Computed values

According to r2SCAN, NaScGe₂O₆ (space group C2/c) (absolute temperature 600 K) has an upper cut-off frequency enclosing 50% of the integrated spectral thermal conductivity κ(ω) of 67 cm-1 and an upper cut-off frequency enclosing 90% of the integrated spectral thermal conductivity κ(ω) of 380 cm-1. At the r2SCAN+U level, farringtonite-type cobalt phosphate (absolute temperature 300 K) shows an upper cut-off frequency enclosing 50% of the integrated spectral thermal conductivity κ(ω) of 62 cm-1 and an upper cut-off frequency enclosing 90% of the integrated spectral thermal conductivity κ(ω) of 158 cm-1. According to r2SCAN+rVV10, SrCaMgBi₂ (space group Cmc2₁) (absolute temperature 300 K) has an upper cut-off frequency enclosing 50% of the integrated spectral thermal conductivity κ(ω) of 31 cm-1 and an upper cut-off frequency enclosing 90% of the integrated spectral thermal conductivity κ(ω) of 82 cm-1. According to r2SCAN, Ge(TeO₃)₂ (space group P2₁/c) (absolute temperature 300 K) has an upper cut-off frequency enclosing 50% of the integrated spectral thermal conductivity κ(ω) of 45 cm-1 and an upper cut-off frequency enclosing 90% of the integrated spectral thermal conductivity κ(ω) of 103 cm-1. According to r2SCAN+U, MgTi₂VO₆ (space group R3) (absolute temperature 300 K) has an upper cut-off frequency enclosing 50% of the integrated spectral thermal conductivity κ(ω) of 103 cm-1 and an upper cut-off frequency enclosing 90% of the integrated spectral thermal conductivity κ(ω) of 225 cm-1. At the r2SCAN level, CdZnS₂ (space group P4̄m2) (absolute temperature 300 K) shows an upper cut-off frequency enclosing 50% of the integrated spectral thermal conductivity κ(ω) of 43 cm-1 and an upper cut-off frequency enclosing 90% of the integrated spectral thermal conductivity κ(ω) of 83 cm-1. At the r2SCAN+rVV10 level, As₂P (space group C2/m) (absolute temperature 600 K) shows an upper cut-off frequency enclosing 50% of the integrated spectral thermal conductivity κ(ω) of 53 cm-1 and an upper cut-off frequency enclosing 90% of the integrated spectral thermal conductivity κ(ω) of 124 cm-1. At the r2SCAN level, Sc2SiS (space group R-3m) (at 300 K) shows an upper cut-off frequency enclosing 50% of the integrated spectral thermal conductivity κ(ω) of 133 cm-1 and an upper cut-off frequency enclosing 90% of the integrated spectral thermal conductivity κ(ω) of 217 cm-1. At the r2SCAN level, strontium hafnate (space group R3̄) (absolute temperature 600 K) shows an upper cut-off frequency enclosing 50% of the integrated spectral thermal conductivity κ(ω) of 49 cm-1 and an upper cut-off frequency enclosing 90% of the integrated spectral thermal conductivity κ(ω) of 139 cm-1. At the r2SCAN+U level, MnV₂TeO₇ (space group P1̄) (absolute temperature 300 K) shows an upper cut-off frequency enclosing 50% of the integrated spectral thermal conductivity κ(ω) of 48 cm-1 and an upper cut-off frequency enclosing 90% of the integrated spectral thermal conductivity κ(ω) of 132 cm-1. At the r2SCAN level, Sr₂Zr₇O₁₆ (space group R3̄) (absolute temperature 300 K) shows an upper cut-off frequency enclosing 50% of the integrated spectral thermal conductivity κ(ω) of 75 cm-1 and an upper cut-off frequency enclosing 90% of the integrated spectral thermal conductivity κ(ω) of 152 cm-1. At the r2SCAN level, Ti₇TaN₈ (space group Fm3̄m) (absolute temperature 300 K) shows an upper cut-off frequency enclosing 50% of the integrated spectral thermal conductivity κ(ω) of 117 cm-1 and an upper cut-off frequency enclosing 90% of the integrated spectral thermal conductivity κ(ω) of 218 cm-1. At the r2SCAN+rVV10 level, K₂PdSe₂ (space group Immm) (absolute temperature 300 K) shows an upper cut-off frequency enclosing 50% of the integrated spectral thermal conductivity κ(ω) of 49 cm-1 and an upper cut-off frequency enclosing 90% of the integrated spectral thermal conductivity κ(ω) of 111 cm-1. At the r2SCAN level, VRhAs (space group Pnma) (absolute temperature 600 K) shows an upper cut-off frequency enclosing 50% of the integrated spectral thermal conductivity κ(ω) of 72 cm-1 and an upper cut-off frequency enclosing 90% of the integrated spectral thermal conductivity κ(ω) of 157 cm-1. At the r2SCAN level, Sr2MnN3 (space group P-1) (at 300 K) shows an upper cut-off frequency enclosing 50% of the integrated spectral thermal conductivity κ(ω) of 58 cm-1 and an upper cut-off frequency enclosing 90% of the integrated spectral thermal conductivity κ(ω) of 154 cm-1. At the r2SCAN level, Mg3MnS4 (space group P2/c) (at 300 K) shows an upper cut-off frequency enclosing 50% of the integrated spectral thermal conductivity κ(ω) of 58 cm-1 and an upper cut-off frequency enclosing 90% of the integrated spectral thermal conductivity κ(ω) of 228 cm-1. At the r2SCAN level, Gd2Hf2O7 (space group C2/m) (at 300 K) shows an upper cut-off frequency enclosing 50% of the integrated spectral thermal conductivity κ(ω) of 44 cm-1 and an upper cut-off frequency enclosing 90% of the integrated spectral thermal conductivity κ(ω) of 159 cm-1. At the r2SCAN level, MgBe₂N₂ (space group P3̄m1) (absolute temperature 600 K) shows an upper cut-off frequency enclosing 50% of the integrated spectral thermal conductivity κ(ω) of 249 cm-1 and an upper cut-off frequency enclosing 90% of the integrated spectral thermal conductivity κ(ω) of 541 cm-1. At the r2SCAN level, Cu₂Cr₃TiS₈ (space group R3̄m) (absolute temperature 600 K) shows an upper cut-off frequency enclosing 50% of the integrated spectral thermal conductivity κ(ω) of 42 cm-1 and an upper cut-off frequency enclosing 90% of the integrated spectral thermal conductivity κ(ω) of 113 cm-1. According to r2SCAN, Nb₃B₄ (space group Immm) (absolute temperature 600 K) has an upper cut-off frequency enclosing 50% of the integrated spectral thermal conductivity κ(ω) of 161 cm-1 and an upper cut-off frequency enclosing 90% of the integrated spectral thermal conductivity κ(ω) of 224 cm-1. At the r2SCAN level, Fe3Si (space group Fm-3m) (at 600 K) shows an upper cut-off frequency enclosing 50% of the integrated spectral thermal conductivity κ(ω) of 155 cm-1 and an upper cut-off frequency enclosing 90% of the integrated spectral thermal conductivity κ(ω) of 272 cm-1. At the r2SCAN level, SnB₄S₇ (space group Pmn2₁) (absolute temperature 600 K) shows an upper cut-off frequency enclosing 50% of the integrated spectral thermal conductivity κ(ω) of 68 cm-1 and an upper cut-off frequency enclosing 90% of the integrated spectral thermal conductivity κ(ω) of 328 cm-1. According to r2SCAN, C15 TiCo₂ (space group Fd3̄m) (absolute temperature 600 K) has an upper cut-off frequency enclosing 50% of the integrated spectral thermal conductivity κ(ω) of 119 cm-1 and an upper cut-off frequency enclosing 90% of the integrated spectral thermal conductivity κ(ω) of 214 cm-1. At the r2SCAN level, Cu2MgGeSe4 (space group I-42m) (at 300 K) shows an upper cut-off frequency enclosing 50% of the integrated spectral thermal conductivity κ(ω) of 29 cm-1 and an upper cut-off frequency enclosing 90% of the integrated spectral thermal conductivity κ(ω) of 76 cm-1. At the r2SCAN level, platinum pyrophosphate (space group P2₁/c) (absolute temperature 600 K) shows an upper cut-off frequency enclosing 50% of the integrated spectral thermal conductivity κ(ω) of 51 cm-1 and an upper cut-off frequency enclosing 90% of the integrated spectral thermal conductivity κ(ω) of 136 cm-1. According to r2SCAN+U, Ba3NiNb2O9 (space group P-3m1) (at 600 K) has an upper cut-off frequency enclosing 50% of the integrated spectral thermal conductivity κ(ω) of 62 cm-1 and an upper cut-off frequency enclosing 90% of the integrated spectral thermal conductivity κ(ω) of 300 cm-1. According to r2SCAN+rVV10, NaLuCl₄ (space group Pbcn) (absolute temperature 300 K) has an upper cut-off frequency enclosing 50% of the integrated spectral thermal conductivity κ(ω) of 27 cm-1 and an upper cut-off frequency enclosing 90% of the integrated spectral thermal conductivity κ(ω) of 105 cm-1. At the r2SCAN+rVV10 level, Al₂BiAs (space group I4̄2d) (absolute temperature 300 K) shows an upper cut-off frequency enclosing 50% of the integrated spectral thermal conductivity κ(ω) of 36 cm-1 and an upper cut-off frequency enclosing 90% of the integrated spectral thermal conductivity κ(ω) of 75 cm-1. At the r2SCAN level, hexagonal-diamond germanium (space group P6₃/mmc) (absolute temperature 300 K) shows an upper cut-off frequency enclosing 50% of the integrated spectral thermal conductivity κ(ω) of 59 cm-1 and an upper cut-off frequency enclosing 90% of the integrated spectral thermal conductivity κ(ω) of 140 cm-1. At the r2SCAN+rVV10 level, BiGa₂Se₄ (space group P4/nnc) (absolute temperature 600 K) shows an upper cut-off frequency enclosing 50% of the integrated spectral thermal conductivity κ(ω) of 27 cm-1 and an upper cut-off frequency enclosing 90% of the integrated spectral thermal conductivity κ(ω) of 114 cm-1. According to r2SCAN+U, Ca2CrNbO6 (space group P21/c) (at 600 K) has an upper cut-off frequency enclosing 50% of the integrated spectral thermal conductivity κ(ω) of 83 cm-1 and an upper cut-off frequency enclosing 90% of the integrated spectral thermal conductivity κ(ω) of 278 cm-1. According to r2SCAN+rVV10, Si₂Se (space group Cmcm) (absolute temperature 600 K) has an upper cut-off frequency enclosing 50% of the integrated spectral thermal conductivity κ(ω) of 91 cm-1 and an upper cut-off frequency enclosing 90% of the integrated spectral thermal conductivity κ(ω) of 195 cm-1.